First-principles data

| Formula | Space group | System | Functional | Electron affinity [eV] |
|---|---|---|---|---|
| CsKC2 | Pnma | (010) surface, 11.7 Å film | SG4 | 0.74 |